Calculated properties

clean diamond(001)-2×1, neutral As atom on C's site, 1.01 nm² cell
functional: r2SCAN+rVV10
remark: a carrier lies partly on the slab's underside; the reference's carrier lies at the surface, so it depends on that one's depth
mean As–host bond distance at a third-layer site between the dimer rows: 1.81 Å
mean As–host bond length at a layer-4 site between the dimer rows: 1.81 Å
mean distance from arsenic in the sixth atomic layer to its bonded host neighbours: 1.77 Å